First-principles data

We ran PBEsol on HSE06 geometries on Ti on Al's site next to Y on Al's site in wurtzite AlN (P63mc) (charge 0, spin 1/2, about Cs symmetry, nucleus: N with 3 Al at 1.90 to 1.92 Å, 1 Ti at 2.05 Å and 1 Y at 2.90 Å, 2.05 Å from the atom with the most spin) and found that its isotropic ¹⁴N hyperfine coupling a is -2.86 MHz, its axial ¹⁴N hyperfine coupling b (A∥ = a + 2b) is 1.54 MHz, its quadrupole coupling eQVzz/h of ¹⁴N is -0.55 MHz and its net spin on the atom (in its Voronoi cell) is 0.040 electrons.